Relaxed structures from a DFT study of Cu on Zn's site at the threading mixed (a+c) dislocation in ZnO (P63mc)

They can include metastable forms and reference structures, such as a clean host or a free molecule. Learned potentials proposed many of the starting structures, and made any amorphous part.

The defect in the dipole's cell (CuO336Zn335, charge -1), relaxed in r2SCAN:
672
Lattice="19.4025 -19.5811 2.2742 19.1206 19.5811 -3.3933 0 0 10.4225" pbc="T T T"
O 21.899 9.296 -1.953
O 17.099 12.104 -2.008
O 23.554 12.122 -1.981
O 15.601 14.987 -1.964
O 20.345 12.104 -1.921
Zn 28.39 7.445 -1.768
O 18.89 14.915 -1.821
O 22.131 14.926 -1.811
Zn 13.814 10.29 -1.656
Zn 26.743 10.23 -1.608
O 17.653 17.72 -1.613
O 20.868 17.714 -1.603
Zn 15.413 7.355 -1.505
Zn 15.459 13.074 -1.464
Zn 26.924 4.721 -1.36
Zn 25.176 7.47 -1.419
Zn 17.023 10.212 -1.42
Zn 23.524 10.252 -1.38
Zn 25.187 13.05 -1.396
Zn 18.699 7.417 -1.302
Zn 21.963 7.45 -1.272
Zn 20.283 10.226 -1.321
Zn 18.712 13.018 -1.297
Zn 21.961 13.038 -1.275
Zn 17.242 15.826 -1.186
Zn 20.526 4.662 -1.096
Zn 23.758 4.672 -1.14
Zn 20.51 15.824 -1.124
Zn 35.72 0.916 -0.996
Zn 28.896 2.087 -1.033
Zn 32.499 1.349 -0.936
Zn 25.765 1.91 -0.908
Zn 19.263 18.621 -0.897
Zn 30.674 -0.538 -0.754
Zn 19.363 1.902 -0.812
Zn 22.567 1.899 -0.826
O 32.922 4.841 -0.804
Zn 21.336 -0.89 -0.479
Zn 24.537 -0.888 -0.512
Zn 27.711 -0.836 -0.533
O 8.454 1.939 -0.507
O 11.653 1.884 -0.521
Zn 34.535 3.779 -0.47
O 7.22 4.705 -0.28
Zn 26.588 -3.662 -0.165
Zn 13.011 0.556 -0.204
O 31.694 -4.407 -0.137
O 10.551 4.624 -0.116
O 9.029 7.477 -0.076
Zn 29.875 -3.528 0.027
Zn 3.645 0.915 0.032
Zn 6.846 0.929 0.019
Zn 10.028 0.874 0.009
O 29.811 4.799 0.015
O 10.694 10.319 0.063
Zn 28.386 -6.423 0.159
Zn 17.033 -3.747 0.159
Zn 5.582 3.732 0.25
O 12.305 7.387 0.177
O 28.255 7.546 0.193
Zn 8.832 3.713 0.315
O 13.867 10.306 0.341
Cu 31.693 4.109 0.425
O 13.955 4.406 0.363
Zn 7.362 6.541 0.442
O 26.657 10.301 0.36
Zn 31.616 -6.32 0.467
Zn 12.126 3.571 0.525
O 15.471 7.362 0.494
O 25.121 7.483 0.549
O 15.507 13.108 0.527
O 12.337 -4.741 0.644
O 26.84 4.698 0.602
Zn 10.594 6.469 0.612
Zn 29.94 6.617 0.599
O 17.056 10.229 0.569
O 23.484 10.283 0.593
O 25.12 13.116 0.578
Zn 15.58 -6.59 0.69
O 33.837 -1.752 0.667
O 18.72 7.404 0.685
O 21.952 7.443 0.705
O 20.282 10.241 0.659
O 18.722 13.052 0.687
O 21.933 13.08 0.702
O 10.739 -7.503 0.806
O 17.249 4.55 0.787
O 23.742 4.639 0.835
Zn 12.23 9.283 0.801
Zn 28.331 9.38 0.816
O 17.267 15.879 0.805
Zn 33.329 -3.652 0.865
O 28.953 1.946 0.928
O 20.533 4.619 0.889
Zn 13.825 6.327 0.946
O 20.493 15.879 0.86
Zn 14.043 -3.956 1.05
O 35.771 0.992 0.987
O 32.609 1.267 1.03
Zn 13.796 12.203 0.964
O 25.788 1.838 1.075
Zn 28.521 3.838 1.137
Zn 26.788 6.583 1.078
Zn 15.398 9.267 1.079
Zn 25.128 9.345 1.135
O 19.238 18.683 1.083
O 7.591 -7.481 1.196
Zn 12.418 -6.609 1.225
O 9.295 -4.695 1.221
O 30.613 -0.589 1.186
O 16.169 1.721 1.197
O 19.378 1.829 1.175
O 22.585 1.839 1.158
Zn 17.067 12.103 1.212
Zn 15.562 14.949 1.246
Zn 17.077 6.473 1.264
Zn 23.59 6.53 1.327
Zn 18.658 9.296 1.258
Zn 21.912 9.321 1.281
Zn 20.335 12.102 1.308
Zn 23.565 12.127 1.257
Zn 10.817 -9.365 1.401
O 27.712 -0.94 1.436
Zn 35.481 -0.922 1.391
Zn 15.583 3.626 1.368
Zn 20.351 6.521 1.383
Zn 18.87 14.887 1.402
Zn 22.117 14.905 1.421
O 6.198 -4.642 1.481
O 11.334 -1.955 1.527
O 21.348 -0.966 1.505
O 24.552 -0.965 1.468
Zn 25.378 3.729 1.48
O 34.534 3.887 1.492
O 14.933 -1.364 1.571
O 18.129 -1.021 1.571
Zn 32.485 -0.664 1.577
Zn 18.903 3.725 1.565
Zn 22.167 3.731 1.587
Zn 17.634 17.665 1.609
Zn 20.845 17.677 1.624
Zn 9.251 -6.586 1.711
O 8.166 -1.828 1.667
Zn 10.944 -3.845 1.772
O 23.358 -3.757 1.791
O 26.625 -3.755 1.826
O 4.961 -1.837 1.758
O 12.967 0.583 1.751
Zn 27.467 0.998 1.778
Zn 30.744 1.62 1.75
Zn 34.231 1.973 1.772
O 20.138 -3.761 1.873
Zn 17.827 0.905 1.939
Zn 21.002 0.943 1.907
Zn 24.22 0.947 1.864
O 20.131 -14.893 2.034
O 23.353 -14.884 1.963
O 21.905 -6.548 2.043
O 25.149 -6.539 2.015
O 29.962 -3.659 2.03
O 10.047 0.949 1.982
O 3.672 0.957 2.014
O 6.876 0.98 1.999
O 21.896 -12.117 2.118
O 25.146 -12.097 2.091
O 23.569 -9.327 2.109
O 28.423 -6.476 2.146
O 16.969 -3.879 2.12
Zn 7.821 -3.72 2.098
Zn 14.852 0.636 2.121
O 16.966 -14.837 2.226
O 20.339 -9.344 2.217
O 26.833 -9.299 2.15
O 18.694 -6.591 2.236
Zn 4.625 -3.726 2.237
Zn 22.971 -1.854 2.219
Zn 26.173 -1.842 2.209
Zn 29.406 -1.713 2.165
O 31.273 3.633 2.222
O 5.61 3.778 2.235
Zn 19.834 -18.692 2.34
O 18.684 -12.096 2.286
Zn 19.774 -1.859 2.285
O 8.876 3.778 2.306
Zn 16.592 -1.97 2.386
Zn 13.059 -1.47 2.351
Zn 9.829 -0.979 2.355
Zn 6.583 -0.925 2.437
O 7.387 6.578 2.425
Zn 21.757 -15.879 2.546
O 17.113 -9.328 2.487
O 31.679 -6.33 2.471
Zn 21.773 -4.646 2.537
Zn 24.994 -4.628 2.505
Zn 3.356 -0.94 2.481
O 12.208 3.673 2.53
Zn 32.962 4.622 2.469
O 15.47 -12.068 2.609
Zn 28.289 -4.541 2.619
O 10.637 6.503 2.6
O 29.839 6.546 2.574
Zn 18.561 -15.901 2.657
Zn 23.531 -13.057 2.683
Zn 25.201 -10.233 2.741
Zn 23.54 -7.442 2.686
Zn 26.783 -7.401 2.722
O 15.488 -6.54 2.654
Zn 18.635 -4.694 2.718
Zn 11.73 1.738 2.697
Zn 2.068 1.853 2.733
Zn 5.277 1.881 2.71
Zn 8.488 1.871 2.724
Zn 20.313 -13.08 2.776
Zn 21.979 -10.268 2.78
Zn 28.439 -10.224 2.843
Zn 20.35 -7.474 2.803
O 12.274 9.283 2.798
O 28.254 9.325 2.785
O 13.914 -9.296 2.901
Zn 30.03 -7.35 2.92
O 13.844 -3.664 2.898
O 33.408 -3.587 2.875
Zn 7.235 4.675 2.944
Zn 17.127 -13.048 3.005
Zn 18.774 -10.262 2.966
Zn 31.587 -4.398 3.043
O 13.879 6.324 2.95
O 13.853 12.194 2.966
O 12.292 -12.022 3.084
Zn 17.163 -7.47 3.095
O 28.32 3.673 3.111
Zn 10.533 4.581 3.094
O 26.694 6.514 3.052
Zn 9.005 7.474 3.143
O 15.439 9.247 3.076
O 25.078 9.313 3.106
O 12.329 -6.501 3.193
Zn 15.505 -4.655 3.205
Zn 30.002 4.702 3.224
O 18.673 9.278 3.243
O 17.097 12.107 3.204
O 23.551 12.126 3.23
O 15.596 14.994 3.25
Zn 15.584 -10.249 3.306
O 17.109 6.432 3.254
O 23.536 6.477 3.304
O 21.895 9.298 3.258
Zn 10.653 10.331 3.277
O 20.343 12.105 3.29
O 10.721 -9.267 3.366
O 35.463 -0.864 3.372
O 15.645 3.548 3.375
O 20.34 6.477 3.364
Zn 12.241 7.378 3.385
Zn 28.357 7.483 3.443
O 18.889 14.917 3.391
O 22.13 14.928 3.4
Zn 13.957 -12.996 3.452
O 32.417 -0.633 3.543
O 25.277 3.64 3.453
Zn 13.842 4.403 3.544
Zn 14.002 -7.465 3.558
O 18.905 3.657 3.555
O 22.12 3.658 3.569
Zn 26.73 10.247 3.606
Zn 13.814 10.292 3.555
O 17.653 17.723 3.595
O 20.868 17.715 3.608
O 9.158 -6.496 3.679
O 10.803 -3.7 3.737
O 30.614 1.326 3.732
Zn 15.412 7.356 3.706
Zn 15.457 13.079 3.748
Zn 12.399 -10.207 3.76
O 24.141 0.857 3.845
O 27.354 0.886 3.765
O 34.222 2.075 3.752
Zn 26.882 4.73 3.844
Zn 25.161 7.477 3.789
Zn 17.021 10.214 3.792
Zn 23.518 10.257 3.831
Zn 25.181 13.057 3.817
Zn 12.509 -4.674 3.894
Zn 33.823 -1.867 3.879
O 17.783 0.832 3.916
O 20.951 0.864 3.886
Zn 18.696 7.418 3.909
Zn 21.957 7.452 3.939
Zn 20.28 10.228 3.89
Zn 18.71 13.019 3.915
Zn 21.958 13.04 3.936
Zn 17.213 4.605 3.996
Zn 17.243 15.828 4.025
Zn 10.835 -7.447 4.053
O 7.731 -3.633 4.071
O 14.773 0.583 4.081
Zn 20.519 4.663 4.116
Zn 23.741 4.675 4.073
Zn 20.509 15.826 4.088
O 4.571 -3.66 4.215
O 22.92 -1.925 4.197
O 26.123 -1.927 4.187
O 29.305 -1.887 4.152
Zn 35.736 0.903 4.218
Zn 32.544 1.258 4.221
Zn 28.889 2.083 4.151
O 19.861 -18.641 4.322
O 19.72 -1.933 4.263
O 12.968 -1.324 4.316
O 9.737 -0.883 4.343
Zn 25.76 1.907 4.3
Zn 19.264 18.621 4.315
Zn 7.631 -7.458 4.44
O 16.591 -2.098 4.363
O 6.514 -0.848 4.418
Zn 16.155 1.855 4.407
Zn 19.362 1.902 4.399
Zn 22.565 1.898 4.384
O 32.883 4.763 4.448
O 21.776 -15.833 4.526
Zn 9.328 -4.718 4.469
O 21.714 -4.69 4.512
O 24.963 -4.671 4.488
O 3.31 -0.875 4.461
Zn 30.651 -0.538 4.452
O 18.573 -15.833 4.634
O 28.293 -4.598 4.618
O 23.539 -13.021 4.662
O 25.208 -10.217 4.722
O 23.518 -7.452 4.663
O 26.796 -7.413 4.71
O 18.54 -4.753 4.685
Zn 6.193 -4.659 4.72
Zn 21.334 -0.891 4.733
Zn 24.532 -0.891 4.7
Zn 27.7 -0.841 4.679
O 2.026 1.909 4.712
O 5.237 1.937 4.69
O 8.453 1.94 4.704
O 11.653 1.885 4.69
Zn 34.57 3.762 4.7
O 20.306 -13.037 4.75
O 21.96 -10.248 4.754
O 28.471 -10.211 4.833
O 20.295 -7.483 4.772
Zn 11.253 -2.075 4.769
Zn 14.899 -1.294 4.803
Zn 18.115 -0.911 4.794
O 18.732 -10.243 4.935
O 30.086 -7.359 4.922
Zn 8.128 -1.878 4.897
O 7.221 4.706 4.931
O 17.104 -12.991 4.973
Zn 23.342 -3.685 5.019
Zn 26.586 -3.667 5.047
Zn 4.932 -1.872 4.988
Zn 13.01 0.556 5.007
Zn 18.275 -17.733 5.08
O 17.076 -7.503 5.062
O 31.696 -4.404 5.075
Zn 20.144 -3.679 5.106
O 10.552 4.625 5.095
O 9.029 7.478 5.136
Zn 23.391 -14.915 5.195
Zn 25.138 -6.483 5.246
O 15.35 -4.769 5.158
Zn 29.873 -3.535 5.234
Zn 3.646 0.914 5.243
Zn 6.847 0.929 5.231
Zn 10.028 0.875 5.221
O 29.848 4.777 5.189
Zn 20.195 -14.931 5.272
Zn 25.154 -12.097 5.32
O 15.512 -10.26 5.273
Zn 23.581 -9.298 5.343
Zn 21.918 -6.492 5.279
O 10.695 10.32 5.274
O 13.89 -13.023 5.421
Zn 21.936 -12.12 5.356
Zn 26.818 -9.274 5.376
Zn 28.385 -6.426 5.37
Zn 17.034 -3.746 5.37
O 12.306 7.387 5.388
O 28.263 7.531 5.408
Zn 17.068 -14.885 5.471
Zn 18.757 -12.112 5.527
Zn 20.381 -9.319 5.458
O 13.897 -7.513 5.523
Zn 18.737 -6.538 5.48
Zn 5.583 3.732 5.461
Zn 8.833 3.713 5.526
Zn 31.553 3.982 5.551
O 13.956 4.406 5.575
O 13.868 10.308 5.552
O 26.662 10.295 5.574
O 12.313 -10.252 5.726
Zn 17.183 -9.345 5.73
Zn 31.617 -6.318 5.678
Zn 12.126 3.571 5.737
Zn 7.363 6.541 5.654
O 15.471 7.363 5.706
O 15.505 13.114 5.738
O 26.856 4.705 5.809
Zn 10.595 6.47 5.823
Zn 29.94 6.617 5.825
O 25.121 7.484 5.758
O 17.056 10.231 5.78
O 23.484 10.283 5.805
O 25.123 13.114 5.79
Zn 15.573 -12.133 5.85
Zn 15.581 -6.585 5.901
O 12.34 -4.734 5.856
O 33.837 -1.735 5.88
O 18.721 7.405 5.896
O 21.952 7.444 5.916
O 20.282 10.242 5.87
O 18.721 13.054 5.899
O 21.933 13.08 5.914
O 10.737 -7.491 6.018
O 17.25 4.55 5.998
O 23.748 4.642 6.047
Zn 12.231 9.284 6.013
Zn 28.335 9.374 6.031
O 17.266 15.884 6.016
Zn 14.004 -9.362 6.147
Zn 33.326 -3.641 6.081
O 28.964 1.964 6.123
O 20.536 4.62 6.102
O 20.493 15.88 6.071
O 35.756 0.996 6.202
O 32.58 1.326 6.193
Zn 13.825 6.328 6.158
Zn 13.796 12.205 6.175
Zn 12.403 -12.111 6.326
Zn 14.045 -3.945 6.264
O 25.795 1.846 6.284
Zn 26.782 6.589 6.299
Zn 15.399 9.268 6.29
Zn 25.127 9.346 6.348
O 19.239 18.684 6.295
O 7.587 -7.469 6.406
Zn 12.42 -6.602 6.436
O 9.294 -4.689 6.432
O 30.622 -0.584 6.401
O 16.17 1.72 6.408
O 19.38 1.829 6.386
O 22.589 1.842 6.368
Zn 28.515 3.848 6.366
Zn 17.065 12.106 6.423
Zn 17.078 6.473 6.475
Zn 23.589 6.534 6.542
Zn 18.657 9.298 6.47
Zn 21.912 9.322 6.494
Zn 20.334 12.103 6.52
Zn 23.565 12.127 6.469
Zn 15.558 14.958 6.456
Zn 10.813 -9.351 6.613
O 27.721 -0.927 6.648
Zn 35.488 -0.922 6.609
Zn 15.584 3.626 6.58
Zn 20.351 6.522 6.595
Zn 18.868 14.89 6.613
Zn 22.117 14.906 6.633
O 6.196 -4.636 6.692
O 11.333 -1.952 6.739
O 21.35 -0.965 6.717
O 24.557 -0.961 6.68
Zn 25.386 3.737 6.69
O 34.52 3.877 6.66
O 14.931 -1.369 6.782
O 18.128 -1.022 6.783
Zn 32.503 -0.634 6.79
Zn 18.905 3.725 6.776
Zn 22.171 3.733 6.799
Zn 17.633 17.669 6.825
Zn 20.845 17.678 6.837
Zn 9.248 -6.579 6.923
O 8.165 -1.825 6.878
Zn 10.944 -3.842 6.984
O 23.359 -3.754 7.003
O 26.627 -3.749 7.038
O 4.96 -1.835 6.97
O 12.968 0.584 6.962
Zn 27.473 1.012 6.989
Zn 30.706 1.51 6.963
Zn 34.213 1.967 6.998
O 18.23 -17.671 7.058
O 20.139 -3.761 7.084
Zn 21.005 0.945 7.118
Zn 24.226 0.953 7.074
O 20.136 -14.892 7.245
O 23.355 -14.883 7.174
O 25.15 -6.536 7.226
O 29.963 -3.656 7.238
Zn 17.828 0.905 7.15
O 3.67 0.959 7.225
O 6.875 0.982 7.21
O 10.046 0.95 7.193
O 21.9 -12.115 7.329
O 25.148 -12.096 7.302
O 23.57 -9.325 7.32
O 21.906 -6.546 7.254
O 16.968 -3.882 7.331
Zn 7.819 -3.716 7.31
Zn 14.853 0.635 7.331
O 16.982 -14.827 7.437
O 20.341 -9.342 7.428
O 26.834 -9.298 7.361
O 18.694 -6.591 7.448
O 28.423 -6.474 7.358
Zn 4.622 -3.723 7.449
Zn 22.975 -1.85 7.43
Zn 26.179 -1.835 7.421
Zn 29.407 -1.716 7.378
O 31.37 3.655 7.396
O 5.608 3.779 7.446
O 18.691 -12.093 7.495
Zn 19.776 -1.858 7.496
O 8.875 3.779 7.517
Zn 19.839 -18.694 7.551
Zn 16.591 -1.972 7.598
Zn 13.057 -1.465 7.563
Zn 9.827 -0.977 7.567
Zn 6.582 -0.923 7.649
O 7.386 6.579 7.637
O 17.113 -9.33 7.698
O 31.679 -6.328 7.682
Zn 21.775 -4.644 7.748
Zn 24.997 -4.624 7.716
Zn 3.355 -0.938 7.692
O 12.208 3.673 7.741
Zn 33.037 4.649 7.704
Zn 21.761 -15.88 7.758
O 15.487 -12.075 7.818
Zn 28.29 -4.539 7.832
O 10.636 6.504 7.812
O 29.867 6.485 7.786
Zn 18.571 -15.902 7.87
Zn 23.533 -13.057 7.895
Zn 23.541 -7.44 7.897
Zn 26.783 -7.4 7.934
O 15.487 -6.546 7.866
Zn 18.635 -4.694 7.93
Zn 11.731 1.738 7.909
Zn 2.065 1.854 7.945
Zn 5.275 1.882 7.922
Zn 8.488 1.872 7.936
Zn 20.318 -13.079 7.987
Zn 21.981 -10.267 7.991
Zn 25.202 -10.232 7.953
Zn 20.352 -7.472 8.015
O 12.273 9.283 8.009
O 28.264 9.296 7.997
Zn 28.44 -10.223 8.055
O 13.914 -9.308 8.114
Zn 30.031 -7.35 8.131
O 13.845 -3.667 8.115
O 33.403 -3.572 8.089
Zn 17.145 -13.045 8.23
Zn 18.777 -10.26 8.177
Zn 7.233 4.676 8.156
O 13.879 6.324 8.162
O 13.853 12.192 8.177
O 12.293 -12.046 8.293
Zn 17.163 -7.473 8.306
Zn 31.587 -4.397 8.256
O 28.373 3.678 8.321
Zn 10.532 4.581 8.306
O 26.707 6.505 8.266
O 15.44 9.246 8.287
O 25.083 9.306 8.318
O 12.329 -6.507 8.405
Zn 15.505 -4.66 8.417
Zn 9.004 7.474 8.354
Zn 15.587 -10.253 8.52
Zn 30.108 4.639 8.529
O 17.111 6.432 8.465
O 23.544 6.476 8.516
O 18.675 9.276 8.454
Zn 10.653 10.331 8.488
Zn 13.974 -13.005 8.614
O 10.727 -9.28 8.58
O 35.467 -0.857 8.586
O 15.647 3.548 8.587
O 20.344 6.477 8.576
Zn 12.241 7.378 8.596
O 32.438 -0.575 8.748
O 25.302 3.646 8.662
Zn 14.001 -7.473 8.768
O 18.909 3.657 8.767
O 22.131 3.66 8.78
Zn 13.843 4.403 8.755
O 9.161 -6.501 8.891
O 10.804 -3.702 8.949
O 30.597 1.318 8.924
Zn 12.403 -10.226 8.973
O 27.36 0.893 8.974
O 34.207 2.094 8.971
Zn 12.508 -4.679 9.104
Zn 33.814 -1.842 9.092
O 17.784 0.833 9.127
O 20.953 0.866 9.097
O 24.145 0.861 9.055
Zn 17.216 4.604 9.207
Zn 10.837 -7.456 9.264
O 7.732 -3.635 9.283
O 14.773 0.582 9.292
O 4.572 -3.66 9.427
O 22.923 -1.923 9.408
O 26.13 -1.921 9.397
O 29.315 -1.882 9.36
O 19.856 -18.64 9.533
O 19.722 -1.933 9.474
O 12.968 -1.324 9.527
O 16.591 -2.098 9.575
O 9.737 -0.883 9.554
O 6.514 -0.848 9.63
Zn 16.155 1.855 9.618
O 21.771 -15.832 9.739
Zn 7.633 -7.461 9.653
Zn 9.329 -4.721 9.68
O 21.715 -4.689 9.723
O 24.965 -4.668 9.699
O 3.311 -0.876 9.673
O 18.564 -15.834 9.846
O 28.296 -4.595 9.83
O 23.537 -13.021 9.874
O 25.207 -10.216 9.934
O 23.519 -7.451 9.874
O 26.796 -7.411 9.922
O 18.54 -4.753 9.897
Zn 6.194 -4.66 9.932
O 2.025 1.908 9.923
O 5.237 1.937 9.901
O 20.301 -13.038 9.962
O 21.959 -10.249 9.966
O 28.47 -10.211 10.044
O 20.294 -7.484 9.984
Zn 11.254 -2.076 9.98
Zn 14.899 -1.295 10.016
Zn 18.115 -0.911 10.005
O 18.73 -10.248 10.146
O 30.085 -7.359 10.132
Zn 8.129 -1.879 10.109
O 17.096 -13 10.195
Zn 23.343 -3.683 10.23
Zn 4.932 -1.872 10.2
Zn 18.269 -17.735 10.292
O 17.077 -7.507 10.273
Zn 20.144 -3.679 10.317
Zn 23.388 -14.915 10.407
O 15.352 -4.773 10.37
Zn 20.188 -14.932 10.485
Zn 25.153 -12.097 10.532
O 15.511 -10.263 10.485
Zn 21.917 -6.492 10.49
Zn 25.138 -6.481 10.457
O 13.885 -13.027 10.575
Zn 21.932 -12.121 10.567
Zn 23.58 -9.298 10.554
Zn 26.818 -9.273 10.587
Zn 17.051 -14.898 10.684
Zn 18.751 -12.115 10.741
Zn 20.379 -9.321 10.669
O 13.896 -7.518 10.733
Zn 18.736 -6.538 10.691
O 12.316 -10.273 10.937
Zn 17.182 -9.348 10.942
Zn 15.557 -12.137 11.064
Zn 14 -9.367 11.358
Zn 12.416 -12.135 11.544
O 18.226 -17.671 12.268
